Simulation summary

crystal, symmetry, observed, theory, ΔE_f [eV/atom]
Sr2MgP2, Cmc21, -, LAK, -1.18
BaCuP, P63/mmc, -, HSE06, -0.88
LiSiBO4, C2221, -, r²SCAN, -2.72
RhZrNb2S6, "P6_322, no. 182", -, r²SCAN, -1.28
angelellite (Fe4O3(AsO4)2), "P-1, no. 2", -, r2SCAN+U, -1.55
CaMnAs2, Imm2, -, r²SCAN, -0.90
Ac2AgSn, "Fm-3m, no. 225", -, r²SCAN, -0.53
KLuHgTe3, R-3m, -, r²SCAN, -1.09
Ba5PdCdPb, Fmmm, -, r²SCAN, -0.49
PaRu3B2, "P6/mmm, no. 191", -, r²SCAN, -0.59
La3Co2N3, "I4/mmm, no. 139", -, r²SCAN, -1.04
CaMg2N2 (calcium magnesium nitride), "P-3m1, no. 164", -, HSE06, -0.82
RbLa2Br4Cl, I4/mcm, -, r²SCAN, -2.11
LiSbO3 (lithium metaantimonate), "Fddd, no. 70", -, HSE06, -1.66
CrVF5, "C2/c, no. 15", -, r2SCAN+U+rVV10, -2.98
Ba5Ga5Pb, "P-6m2, no. 187", -, r²SCAN, -0.60
LiBO2 (lithium metaborate), "Pna2_1, no. 33", LiBO2 (P21/c): formation enthalpy = -1032.2 kJ/mol (298.15 K), r²SCAN, -2.56
TlTaO4, I41/a, -, HSE06+D3, -1.90
PbReO3, "R-3c, no. 167", -, r²SCAN, -1.38
stephanite (Ag5SbS4), -, -, r²SCAN, -0.18
MoSCl, "F-43m, no. 216", -, HSEsol, -1.07
Ac4Cu3IrO12, "C2/m, no. 12", -, r²SCAN, -2.26
Cu2ZnCl4, "Pmn2_1, no. 31", -, r²SCAN, -0.91
CH4O2Se, "P-1, no. 2", -, r2SCAN+rVV10, -0.47
Li2RhH3, "Cmmm, no. 65", -, r²SCAN, -0.42
Rh8B, "Fm-3m, no. 225", -, r²SCAN, -0.01
KBiP2S6, "P2_1, no. 4", -, r2SCAN+rVV10, -0.64
LaZrSn, I4/mmm, -, GGA-PBE, -0.56
YRh2Si2, "I4/mmm, no. 139", -, r²SCAN, -1.19
BaCuScSe3, "C2/m, no. 12", -, vdW-DF3-opt2, -1.43
Rb2Np3O10, "I4/mmm, no. 139", -, r²SCAN, -2.75
TiVMo2O6, "R3, no. 146", -, r2SCAN+U+rVV10, -2.42